With our DFT code (r2SCAN), we obtain for 10^16 cm⁻³ Na-doped Cu2O from growth at 600 °C and anion share 0.8 an acceptor level of 0.145 eV and a log10 of the compensating charge per cm³ of 13.69.
With HSE (33% exact exchange) with PBEsol spin-orbit shift, we obtain for 10^20.5 cm⁻³ Li-doped CdTe from growth at 1000 °C and anion share 1 an acceptor level of 0.0498 eV.
Calculations on 10^16.5 cm⁻³ Zn-doped CuI from growth at 350 °C and anion share 0.75 with HSE (33% exact exchange) with PBEsol spin-orbit shift yield an acceptor level of 0.150 eV.
With VASP (PBEsol with hybrid band edges), we obtain for magnesium-doped AlN containing 2 mol% GaN, with a dopant concentration of 10^16.2 cm⁻³, after growth in 10^0 bar of hydrogen at 1250 °C and anion share 1 followed by annealing at 1250 °C (remark: hydrogen from H2 or its compound with the anion, whichever gives it the lower chemical potential) an acceptor level of 1.20 eV.
Calculations on GaN with 5% AlN, doped with 10^16.3 cm⁻³ Mg, grown at 1050 °C with anion share 1 with HSE (33% exact exchange) yield an acceptor level of 0.483 eV.
Calculations on 10^18 cm⁻³ Na-doped SnS from growth at 700 °C and anion share 1 with HSE (33% exact exchange) yield an acceptor level of 0.00140 eV.
With VASP (PBEsol with hybrid band edges), we obtain for cubic GaN, doped with 10^16 cm⁻³ Mg, grown at 1000 °C with anion share 1 and 10^−1 bar of hydrogen, annealed at 800 °C (remark: hydrogen from H2 or its compound with the anion, whichever gives it the lower chemical potential) an acceptor level of 0.127 eV.
With HSE (33% exact exchange) with charged-cell correction, we obtain for GaP, doped with 10^17.05 cm⁻³ Mg, grown at 850 °C with anion share 0.55 an acceptor level of 0.0392 eV.
Calculations on GeO2 doped to 10^18 cm⁻³ with gallium and grown at 700 °C in 10^0 bar of hydrogen with the anion chemical potential a fraction 0.9 of the way from the anion-poor to the anion-rich limit with VASP (PBEsol with hybrid band edges) (remark: hydrogen from H2 or its compound with the anion, whichever gives it the lower chemical potential) yield an acceptor level of 0.178 eV.
Calculations on SnSe doped to 10^18.63 atoms/cm³ with sodium and to 10^19.4 atoms/cm³ with lead (grown at 290 °C, anion share 1) with HSE (33% exact exchange) yield an acceptor level of 0.00300 eV.
Calculations on Ga2O3 doped to 10^18 cm⁻³ with magnesium, grown at 1000 °C in 10^0 bar of hydrogen with the anion chemical potential a fraction 0.5 of the way from the anion-poor to the anion-rich limit, and subsequently annealed at 950 °C with our DFT code (r2SCAN) (remark: hydrogen from H2 or its compound with the anion, whichever gives it the lower chemical potential) yield an acceptor level of 0.385 eV.
Calculations on GaN, doped with 10^15.7 cm⁻³ Be and 10^19 cm⁻³ In, grown at 700 °C with anion share 1 and 10^0 bar of hydrogen with VASP (PBEsol with hybrid band edges) (remark: hydrogen from H2 or its compound with the anion, whichever gives it the lower chemical potential) yield an acceptor level of 0.406 eV.